First-principles data

Calculations on a surface Hf atom (bonded to 6 O, and to C of the adsorbate; 1.6 Å below the adsorbate-free surface's top heavy atom) beside the adsorbed product of the step Ni(CO)4 → Ni(CO)3* + CO on (-111)-oriented monoclinic HfO2 after surface hydroxylation (2.3 × 10¹⁴ terminal and 2.3 × 10¹⁴ bridging OH groups/cm²) (0.76 nm⁻² coverage) with r²SCAN ΔSCF on r²SCAN+rVV10 geometries (remark: its lab check passed, but had no case like this; the product may have lower forms; less sure for a transition metal in a compound) yield an initial-state contribution to the substrate-referenced hafnium 4f7/2 binding-energy shift of 0.16 eV.